Computed values

We ran r²SCAN+rVV10 on Si2H6 adsorbed on bare monoclinic HfO2(001) (coverage 0.95 per nm², intact) (remark: the surface is metastable, as it has a lower form; at best metastable, as a reacted form is lower in r2SCAN+rVV10; a bond of the surface opens) and found that its shortest bond from adsorbate Si to surface Hf is 2.94 Å, its shortest bond from adsorbate H to surface Hf is 2.04 Å, its shortest bond from adsorbate Si to surface O is 1.70 Å, its largest change in Si-H bond length on adsorption is 0.220 Å and its largest change in Si-Si bond length on adsorption is -0.004 Å.